Q: What does SCAN+rVV10 give for the As<sub>Se</sub> defect in orthorhombic MgHg<sub>3</sub>Se<sub>2</sub>Te<sub>2</sub> (Cmm2, #35) (sublattice concentration 1/8) (remark: doubtful: it includes the strain energy of another functional's geometry)?
A: The ΔE<sub>sub</sub> is 1.29 eV.

Q: What does rVV10 give for Cu substituting for Ni in NiGe (P4/nmm) (1 in 16) (remark: doubtful: it includes the strain energy of another functional's geometry)?
A: The ΔE<sub>sub</sub> is 0.90 eV.